First-principles data

Formula & Symmetry & Case & Method & Remark & Result & measured \\
\hline
Al$_{6}$PN$_{2}$As$_{3}$ & P31m, No. 157 & - & DFT (PBE) & - & bulk modulus K 91 GPa & - \\
GeC & - & neutral C vacancy in a sheet, 32-atom cell & DFT (PBE) & doubtful & electron affinity χ 3.9 eV & - \\
PtTe & R-3m, No. 166 & neutral platinum self-interstitial ($\mathrm{Pt_{i}}$), 28-atom cell & DFT (r2SCAN) & - & D(E) averaged from about 0.4 eV below to about 0.4 eV above E$_{F}$ 0.424 states/eV per atom & - \\
ZnMg$_{3}$Cd$_{4}$Te$_{8}$ & I-4m2, No. 119 & - & RPBE & - & electron effective mass 0.11 mₑ & - \\
TaTiSi$_{2}$ & R-3m, No. 166 & neutral silicon vacancy ($\mathrm{V_{Si}}$), 28-atom cell & DFT (PBE) & - & D(E) averaged from about 0.4 eV below to about 0.4 eV above E$_{F}$ 0.503 states/eV per atom & - \\
ThSi$_{2}$ & I4$_{1}$/amd, No. 141 & neutral silicon vacancy ($\mathrm{V_{Si}}$), 30-atom cell, Th-rich & PET-MAD-S 1.6 (machine-learned potential) & - & E$_{f}$ -0.7 eV & - \\
rutile CrO2 & P42/mnm & In substituting for Cr, 1 in 8 & DFT (PBEsol) & - & D(E) averaged from about 0.4 eV below to about 0.4 eV above E$_{F}$ 0.367 states/eV per atom; total spin moment per cell 13 μ_B; maximum atom-resolved spin moment 1.706 μ_B & - \\
SnZnCdO$_{4}$ & Pmc2$_{1}$, No. 26 & nitrogen-on-oxygen substitution ($\mathrm{N_{O}}$) (site 1 of 4), 6.25% N & r2SCANh & - & computed largest E$_{g}$ near the Fermi energy 0.886 eV; computed energy of the lowest unoccupied state relative to the highest occupied state 0.886 eV; maximum atom-resolved spin moment 0.627 μ_B & - \\
BN & P-6m2, No. 187 & - & SevenNet-l3i5 (machine-learned potential) & doubtful: it includes the strain energy of another functional's geometry & formation enthalpy -1.3 eV/atom & BN (phase not stated): formation enthalpy = -60.1 kcal/mol (298 K, mean of calorimetric and equilibrium measurements) \\
fluorite-type Sn$_{2}$Pt & - & (111) surface plane, 15.1 Å film & DFT (LDA) & - & computed band gap E$_{g}$ 0.0 eV & - \\
Ni$_{2}$PtFe & Cmmm, No. 65 & neutral iron vacancy ($\mathrm{V_{Fe}}$), 32-atom cell & DFT (PBEsol) & - & average outward movement of the atoms coordinating the defect site -0.007 angstrom; largest displacement magnitude among host-lattice atoms 0.049 angstrom & - \\
V$_{3}$Nb$_{2}$TaN$_{6}$ & P-6m2, No. 187 & - & DFT (PBE) & - & lattice parameter a 2.867 angstrom; unit-cell edge length c 16.62 angstrom & - \\
HfZr3TiN5 & Imm2 & - & DFT (PBEsol) & - & mass per unit volume 8.405 g/cc; average nearest-neighbor distance ⟨d$_{NN}$⟩ 2.212 angstrom; lattice parameter a 3.163 angstrom; unit-cell edge length b 4.488 angstrom; unit-cell edge length c 15.87 angstrom; average distance d$_{avg}$ from Zr to the 6 nearest atoms 2.262 angstrom & - \\
HgCdS$_{2}$ & R3m, No. 160 & neutral cadmium vacancy ($\mathrm{V_{Cd}}$), 28-atom cell & DFT (PBEsol) & doubtful & total spin moment per cell 0.204 μ_B; maximum atom-resolved spin moment 0.020 μ_B & - \\
ZrHf & - & (11-20)-oriented slab, about 8 Å thick, with Mg for the outermost Hf & DFT (PBEsol) & - & WF 3.3 eV & - \\
low cristobalite (SiO$_{2}$) & - & (100) surface plane, 5.0 Å film & r2SCAN+D3(BJ) & - & ionisation energy 9.0 eV & SiO2 (amorphous): ionisation energy = 9.4 eV \\